{"formula": "Pb4FeRuTa2O12", "sg": "I4/mmm", "xc": "AM05", "remark": "doubtful: it includes the strain energy of another functional's geometry", "energy of mixing from Pb2FeTaO6 and Pb2RuTaO6 in the P4/mmm structure [meV/atom]": -19.26}